Crystal, Symmetry, Theory, Conduction-band density-of-states effective mass [m_0], Effective density of states in the conduction band at 300 K [per cm³], Energy separation between the two lowest conduction bands [eV], Effective mass of a hole (m*h) [m_0], Hole DOS effective mass [m_0], Valence-band effective DOS at 300 K [per cm³]
Be2LiPH2, "P21/m, monoclinic", r2SCAN meta-GGA, 1.8, 6.2e+19, 0.48, 0.98, 1.0, 2.7e+19